Simulation summary

CaUSi4 in Cm; DFT-PBEsol (remark: not the ground state); formation energy per atom: -0.3 eV/atom
Zr6CuZn intermetallic in Pm-3; DFT-PBEsol; formation energy per atom: -0.1 eV/atom
LuCuP2 (lutetium copper phosphide) in P4/nmm; optB86b-vdW (remark: doubtful: it includes the strain energy of another functional's geometry); formation energy per atom: -0.9 eV/atom
BaHfP2 (barium hafnium phosphide) in R-3m; RPA@r2SCAN; formation energy per atom: -1.2 eV/atom
Co3Al2Si (cobalt aluminum silicide) in P-3m1; DFT-r2SCAN; formation energy per atom: -0.5 eV/atom
NaAc2OsSe6 (sodium actinium osmium selenide) in Fm-3m; SevenNet-0 (machine-learned potential); formation energy per atom: -0.9 eV/atom
PdPt6Ni5 intermetallic in Immm; N12 (remark: doubtful: it includes the strain energy of another functional's geometry); formation energy per atom: -0.1 eV/atom
α-lead dioxide in Pbcn; DFT (LDA) (remark: doubtful: it includes the strain energy of another functional's geometry); formation energy per atom: -1.2 eV/atom; vs measured: formation enthalpy -265.77 kJ/mol (α, orthorhombic, 298 K)